Calculated properties

We ran B3LYP on KAu$_{31}$S$_{16}$ (R-3m, rhombohedral) and found that its theoretical band gap is 3.0 eV.
We ran DFT-r2SCAN on L10 AgAu (P4/mmm, tetragonal) and found that its net moment is 0.0 μB per atom.
We ran DFT-HSE06 on Cs$_{3}$As$_{2}$Br$_{9}$ (P-3m1, trigonal) and found that its theoretical least direct gap is 2.55 eV and its theoretical band gap with spin-orbit coupling is 2.50 eV.
We ran the study of a defect (r²SCAN+rVV10, against HSE06's band edges) on substitutional Li on the Cd site in Cd$_{2}$ZnTe$_{3}$ (Cc, monoclinic) and found that its defect's formation energy in mid-gap, under the growth that favours it is 0.06 eV and its defect's formation energy in mid-gap on its cheapest site, under the growth that favours it is 0.06 eV.
We ran DFT-r2SCAN on ordered Sn$_{0.5}$Si$_{0.5}$S$_{2}$ (I-4, tetragonal) and found that its net moment is 0.0 μB per atom.
We ran an optimally tuned hybrid with spin-orbit coupling on CuMgInTe$_{3}$ (C222$_{1}$, orthorhombic) and found that its theoretical band gap is 1.6 eV.
When Rb4SiS4 (P42/nmc) is calculated with r²SCAN+rVV10, the volume is 31 Å³ per atom.
We ran DFT-r2SCAN on an interstitial C atom in Hf$_{3}$Ge$_{2}$ (P4/mbm, tetragonal) and found that its binding energy of one added C atom is 1.04 eV, its volume that one added C atom takes up is 3.3 Å³ and its change of the cell's net moment with one C atom added is 0.00 μB.
When Pb$_{11}$CuSn$_{4}$Te$_{16}$ (P1, triclinic) is calculated with HSEsol, the energy of formation is -0.4 eV per atom.
We ran r²SCAN+rVV10 on an Ag$_{2}$SiTe$_{2}$Se(010) slab (Imm2, orthorhombic) and found that its work function is 4.8 eV.
We ran r²SCAN+U on CaV$_{4}$O$_{10}$ (P-1, triclinic) (remark: the magnetic order is undecided) and found that its largest atomic moment is 0.66 μB, its magnetisation is 0.13 T and its lead of parallel spins over the best other order is 0.0 meV per magnetic atom.
We ran r²SCAN+rVV10 on Ba$_{2}$Cd (I4/mmm, tetragonal) and found that its density is 4.66 g/cm³, its energy above competing phases is -10 meV/atom, its cohesive energy is 2.18 eV/atom and its states at Fermi level is 1.04 per eV per atom.
We ran TASK on ZnRh2O4 (Fd-3m) and found that its theoretical excess of the least direct gap over the band gap in TASK is 0.00 eV.
We ran r²SCAN+rVV10 on an ordered ZnSe$_{0.75}$S$_{0.25}$(110) slab (P-43m, cubic) and found that its surface energy is 0.6 J/m².
When a BiSb$_{3}$S$_{6}$(10-3) slab (P2$_{1}$/m, monoclinic) is calculated with r²SCAN+rVV10, the surface energy is 0.3 J/m².
When a HfZr$_{2}$N$_{3}$(10-12) slab (P-3m1, trigonal) is calculated with DFT-r2SCAN, the work function is 2.1 eV.